Calculated properties

## hafnia (space group Pca21, orthorhombic), titanium-on-hafnium substitution complexed with a hydrogen interstitial (Ti(Hf)–H(i)), charge +2, spin 1/2, about C1 symmetry, nucleus: Hf with 7 O at 2.03 to 2.23 Å, 3.17 Å from the atom with the most spin
DD-PBE0 on HSE06 geometries results
remark: hardly checked against measurements for such a metal; the electron may be partly the host's own; the isotropic part lacks core polarization
¹⁷⁷Hf Fermi contact hyperfine interaction: -6.17 MHz
¹⁷⁷Hf anisotropic hyperfine parameter b (A∥ = a + 2b): -0.17 MHz